* Ta₃W₃Mo (Cm), Re on the W site (Re_{W}) (site 1 of 3), 1 out of 12: PBEsol+DMFT maximum dynamically screened moment of a d shell in the paramagnetic state 0.069 Bohr magnetons, largest unscreened (instantaneous) d-shell local moment 1.741 Bohr magnetons
* TiSn₂S₆, two-dimensional (2D) nanosheet: PBEsol+DMFT maximum dynamically screened moment of a d shell in the paramagnetic state 0.035 Bohr magnetons, largest unscreened (instantaneous) d-shell local moment 1.337 Bohr magnetons